Computed values

MoPt$_{9}$In$_{2}$ (P4/mmm); HSE06; D(E) averaged from about 0.4 eV below to about 0.4 eV above E$_{F}$ 0.444 states/eV per atom
Ag$_{7}$Zn$_{2}$Ga$_{2}$ (Imm2); PET-OMAD-S (machine-learned potential) (remark: doubtful: it relaxed to a cell whose proportions differ from the given one's by over 8%); formation enthalpy -0.02 eV per atom
Zr$_{3}$Au (P4/mmm), (110) surface plane, 4.5 Å film; EAM (force field); surface energy γ 1.30 J m⁻²
CuIn$_{2}$Bi$_{2}$ (C2/c), Cd incorporated on the In sublattice (Cd$_{In}$), 1 in 12; SOGGA; D(E) averaged from about 0.4 eV below to about 0.4 eV above E$_{F}$ 0.392 states/eV per atom
Cs2SeF2Cl4 (I4/mmm), neutral Se vacancy, 36-atom cell, from the pure elements; HSE06 (remark: doubtful: it includes the strain energy of another functional's geometry); ΔE$_{f}$ 8.49 eV
La$_{3}$YO$_{6}$ (P$\bar{6}$m2), neutral vacant La site (Va$_{La}$) (site 2 of 3), 30-atom cell, from the pure elements; r2SCAN; ΔE$_{f}$ 10.62 eV
BaGa$_{2}$Al$_{4}$, (110) thin film, about 9 Å thick (on the ordered crystal's own axes), with Si for the outermost Ga; r2SCAN (remark: doubtful); D(E) averaged from about 0.2 eV below to about 0.2 eV above E$_{F}$ 0.250 states/eV per atom
Mg$_{3}$PtPd$_{2}$ (P4/mmm), Li incorporated on the Pd sublattice (Li$_{Pd}$), 12.5% Li; r2SCAN; D(E) averaged from about 0.4 eV below to about 0.4 eV above E$_{F}$ 0.299 states/eV per atom
Ga$_{2}$Al$_{3}$P$_{5}$ (C2), (100) surface plane, 4.3 Å film; HSE06; average distance from each atom to its closest neighbor 2.263 Å; slab thickness between the outermost nuclei 3.528 Å; minimum nearest-neighbour distance 2.205 Å
V$_{5}$Co (Cmmm), (010) surface plane, 18.3 Å film; HSE06; D(E) averaged from about 0.2 eV below to about 0.2 eV above E$_{F}$ 0.676 states/eV per atom
lithium niobate-type ZnGeO$_{3}$, Na incorporated on the Zn sublattice (Na$_{Zn}$), 1 in 8; r2SCAN+D3(BJ) (remark: doubtful: the moment doesn't fit the electron count, so bands are partly filled on this k-mesh); total spin magnetic moment of the cell 0.833 Bohr magnetons; largest local spin magnetic moment μ$_{spin}$ 0.058 Bohr magnetons
Au$_{2}$In (I4/mmm), Cu incorporated on the Au sublattice (Cu$_{Au}$), 1 in 18; r2SCAN+rVV10; ΔE$_{sub}$ 0.37 eV
CdHgS$_{2}$ (R3m), (11$\bar{2}$0) surface plane, 6.2 Å film; HSE06@PBE; EA 4.19 eV
CdHg$_{2}$C$_{3}$N$_{6}$ (C2/m); HSE06; calculated density 6.288 g/cm3; average distance from each atom to its closest neighbor 1.525 Å; a-axis length 6.319 Å; b 10.94 Å; cell length c 5.280 Å; conventional unit-cell parameter β 113.5 degrees
Hf$_{4}$TaSe$_{10}$ (C2/m), neutral H at an interstitial site (H$_{i}$), 30-atom cell, from the pure elements; HSE06+D3(BJ) (remark: doubtful: it includes the strain energy of another functional's geometry); ΔE$_{f}$ 0.46 eV
Fe$_{3}$Co$_{2}$Ni$_{5}$ (P3m1); MS-B86bl (remark: doubtful: it includes the strain energy of another functional's geometry); formation enthalpy 0.03 eV per atom